Ga4In2PAs5 (space group Cm, #8), neutral As-site vacancy (V_As) (site 2 of 5), 36-atom cell by r²SCAN+D3(BJ)-ATM (remark: doubtful) → total spin moment ms of the cell 0.111 μB, max. atomic spin moment ms 0.013 μB
Au8PdMg2 (space group C2/m, #12) by GGA-PBEsol → average volume per atom 16.7 Å³ per atom
RhTi2 (001) surface (space group Cmcm, #63), 4.3 Å film by r²SCAN → γ_surf 1.97 J/m2
BaAs2O6 (space group C2/c, #15), substitutional Sn impurity at the As site (Sn_As) (6-fold site), 1 in 8 by GGA-PBEsol (remark: doubtful) → energy of substitution 0.95 eV
Sc8C3O (space group R-3m, #166), substitutional W impurity at the Sc site (W_Sc) (next to 3 C), 1 in 16 by GGA-PBEsol → energy of substitution 0.47 eV
MoTaN (space group P4/nmm, #129), substitutional Mn impurity at the Mo site (Mn_Mo), 1 in 8 by DFT-LDA → density of states within about 0.4 eV of the Fermi energy 0.334 states/eV per atom
RhY3Ge3 (space group P-1, #2) by HSE03 → density of states within about 0.4 eV of the Fermi energy 0.454 states/eV per atom
RuNdAsO (100) surface (space group P4/nmm, #129), 4.0 Å film by PBEsol+SOC → net spin moment 0.72 μ_B/atom
Sn4AuNi (101) surface (space group P4/mmm, #123), 14.9 Å film by PET-OMat-S (machine-learned potential) → γ_surf 0.35 J/m2
cubic cesium potassium antimonide, substitutional Rb impurity at the Cs site (Rb_Cs), 1 in 8 by r²SCAN → calculated largest spacing between adjacent energy levels near the Fermi level 1.519 eV, calculated highest occupied to lowest unoccupied eigenvalue gap 1.519 eV; vs experiment: CsK2Sb (cubic, Fm-3m): band gap = 1.0 eV (p-type photocathode)
IrKCs2O6 (space group Fm-3m, #225), substitutional F impurity at the O site (F_O), 1 in 24 by SevenNet-l3i5 (machine-learned potential) → energy of substitution -4.21 eV
Mg2VO4 (space group Fd-3m), Au substituting for V, 1 in 4 by r²SCAN → density of states within about 0.4 eV of the Fermi energy 0.219 states/eV per atom, max. atomic spin moment ms 0.524 μB
Pb5S4Te (space group Immm), neutral Pb vacancy (site 1 of 3), 30-atom cell, from the pure elements by PET-MAD-S 1.6 (machine-learned potential) → defect formation enthalpy ΔHf 1.38 eV
Al6Ni (space group R-3, #148) by r²SCAN → density of states within about 0.2 eV of the Fermi energy 0.363 states/eV per atom
Rh2Sc3 (0001) surface (space group P-3m1, #164), 5.5 Å film by GGA-PBEsol → γ_surf 0.99 J/m2
TiHf3S4Se4 (space group P-3m1, #164), substitutional Br impurity at the S site (Br_S) (site 2 of 2), 1 in 12 by r²SCAN+rVV10 → energy of substitution 0.36 eV
Pt2Se3Te (space group P21/m), sheet, 1 layer by rVV10 → valence band maximum below the vacuum level 5.26 eV
Ti2Zr2Ca3BaO12 (space group R3m, #160) by GGA-PBEsol → electron effective mass 1.05 m₀
LaCuGa (space group P-62m), (10-10) surface, 18.2 Å film by r²SCAN+SOC → density of states within about 0.2 eV of the Fermi energy 0.656 states/eV per atom
MAX-phase GaTa2C, substitutional Na impurity at the Ta site (Na_Ta), 1 in 16 by r²SCAN → unit cell dimension a 3.114 Å, c lattice constant 13.62 Å, average nearest-neighbor distance at the 3-coordinate dopant site 2.350 Å, volume change per atom 0.852 %
Nb2Ru (space group I4/mmm) by HISS → density of states within about 0.4 eV of the Fermi energy 0.537 states/eV per atom
Zn3Pd (100) surface (space group I4/mmm, #139), 5.7 Å film by r²SCAN → density of states within about 0.2 eV of the Fermi energy 0.334 states/eV per atom
Ga3AuTi4 (space group P4/mmm, #123) by GGA-PBEsol → density of states within about 0.4 eV of the Fermi energy 0.799 states/eV per atom
hcp tin (0001) surface, 16.0 Å film by MS0 → γ_surf 0.47 J/m2; vs experiment: Sn (phase not stated): mean surface energy = 0.685 J/m² (at high temperature, zero creep)